Computed values

We ran HSE06 on r2SCAN geometries on an extra Ru atom in amorphous sp²-bonded BN (mean over cells' lowest sites) (remark: not checked against measurements; the glass is a bond-switching model) and found that its (0/-1) level relative to the valence band maximum is 2.39 eV.
We ran r2SCAN with HSE06 band edges + a polaron self-interaction correction on a boron atom occupying a silicon lattice site (BSi) in sinoite (Si2ON2) (remark: the host's gap may be too narrow; this method missed its lab check) and found that its (0/-1) level relative to the valence band maximum is 1.69 eV and its (0/-1) level's depth below the conduction band minimum is 4.93 eV.
When Ge on W's site in free-standing monolayer 2H-WSe2 is calculated with dielectric-dependent range-separated hybrid r2SCAN (remark: such values missed their lab check), the (-1/-2) level relative to the valence band maximum is 2.16 eV, the (-1/-2) level's depth below the conduction band minimum is 0.41 eV and the (-1/-2) transition level referenced to vacuum is -3.60 eV.
When ruthenium at an interstitial site (Ru_i) in hexagonal GaN (net spin 1 μB at charge +1 and 0 μB at charge 0, in a metastable form at charge 0) is calculated with DD-r2SCAN (remark: one charge is never the lowest (negative U)), the (+1/0) level relative to the valence band maximum is 3.52 eV and the (+1/0) level's depth below the conduction band minimum is 0.17 eV.
We ran r2SCAN+rVV10 on O2 group replacing one Se atom in a suspended 1T-HfSe2 monolayer (remark: depends on the cell's size; the same atoms are lower as another defect; one charge is never the lowest in HSE06 (negative U); such values missed their lab check) and found that its (0/-1) level relative to the valence band maximum is 0.54 eV, its (0/-1) level's depth below the conduction band minimum is 0.41 eV and its (0/-1) transition level referenced to vacuum is -5.36 eV.
We ran DD-RSH-CAM on a selenium atom occupying an oxygen lattice site (SeO) in HfO2 (space group Pca21, #29) (on the 4a site with 3 Hf + 1 O neighbours at a mean 2.21 Å) and found that its (+4/+2) level relative to the valence band maximum is 2.04 eV, its (+4/+2) level's depth below the conduction band minimum is 5.06 eV, its (+2/0) level relative to the valence band maximum is 2.74 eV and its (+2/0) level's depth below the conduction band minimum is 4.36 eV.
When an arsenic atom occupying a zinc lattice site (AsZn) in MgZnO2 (space group Pmc21, #26) (an ordered alloy) is calculated with G0W0@r2SCAN + r2SCAN relaxation energies (remark: an unsure finite-size correction; the host's gap may be too narrow; not converged with the cell's size; not checked against measurements), the (+3/+1) level relative to the valence band maximum is 2.09 eV.
We ran r2SCAN+rVV10 on r2SCAN geometries on an extra Mg atom in amorphous SiOₓ with x = 1.5 (mean over cells' lowest sites) (remark: not checked against measurements; the glass is a bond-switching model) and found that its (+2/+1) level relative to the valence band maximum is 1.21 eV and its (+1/0) level relative to the valence band maximum is 1.28 eV.
When nickel at an interstitial site (Ni_i) in GaAl7N8 (space group Cm, #8) (an ordered alloy) is calculated with HSE06 (remark: a lower state may be missing; less sure for a partly filled d or f shell; the host's gap may be too narrow; this method missed its lab check), the (+2/+1) level relative to the valence band maximum is 1.82 eV, the (+2/+1) level's depth below the conduction band minimum is 3.41 eV, the (+1/0) level relative to the valence band maximum is 2.89 eV and the (+1/0) level's depth below the conduction band minimum is 2.34 eV.
When a platinum atom occupying a gallium lattice site (PtGa) in zinc-blende GaAs is calculated with G0W0@r2SCAN + r2SCAN relaxation energies (remark: spin-orbit coupling matters here, and is left out; less sure for a partly filled d or f shell; not converged with the cell's size; not checked against measurements), the (0/-1) level relative to the valence band maximum is 0.86 eV.
We ran r2SCAN+rVV10 on Zr-substitutional W in freestanding ML 1T-ZrS2 (remark: such values missed their lab check) and found that its (+2/+1) level relative to the valence band maximum is 0.29 eV, its (+2/+1) level's depth below the conduction band minimum is 1.25 eV, its (+2/+1) transition level referenced to vacuum is -6.51 eV, its (+1/0) level relative to the valence band maximum is 0.72 eV, its (+1/0) level's depth below the conduction band minimum is 0.81 eV and its (+1/0) transition level referenced to vacuum is -6.08 eV.
We ran DD-RSH-CAM on hydrogen at an interstitial site (H_i) in zinc-blende InP (space group F-43m, #216) (remark: this method missed its lab check) and found that its (+1/-1) level relative to the valence band maximum is 1.32 eV and its (+1/-1) level's depth below the conduction band minimum is 0.13 eV.
We ran DD-r2SCAN on an iridium atom occupying a gallium lattice site (IrGa) in InGaZnO4 (space group P2/m, #10) (with its cations ordered, in its lowest form at each charge) (remark: not checked against measurements) and found that its (+1/0) level relative to the valence band maximum is 2.64 eV, its shift per unit pressure of the (+1/0) defect level measured from the valence band edge, ET − EV is -5 meV/GPa and its d[EC − ε(+1/0)]/dP is 28 meV/GPa.
When iron at an interstitial site (Fe_i) in 2H-MoS2 (space group P63/mmc, #194) is calculated with r2SCAN+rVV10 with HSE06 band edges (remark: a lower state may be missing; less sure for a partly filled d or f shell), the (+1/0) level relative to the valence band maximum is 0.85 eV and the (+1/0) level's depth below the conduction band minimum is 0.63 eV.
When nitrogen incorporated in place of oxygen in an amorphous In-Ga-O network (In-to-Ga ratio of 1 to 1) (at an O site originally bonded to Ga at 1.82 Å, Ga at 2.01 Å, In at 2.16 Å, In at 2.20 Å) is calculated with r2SCAN (remark: a learned potential made the glass; not checked against measurements, and a related check on crystals missed; one site in one model; includes a lasting rearrangement of the glass), the (+1/-1) level relative to the valence band maximum is 1.48 eV.
When Cd on Zr's site in ZrO2 (space group Pca21) is calculated with G0W0@r2SCAN + r2SCAN relaxation energies (remark: a charge may not be stable; the host's gap may be too narrow; the carriers probably lie mostly on the host's atoms; not converged with the cell's size; not checked against measurements), the (0/-1) level relative to the valence band maximum is 1.33 eV and the (-1/-2) level relative to the valence band maximum is 0.72 eV.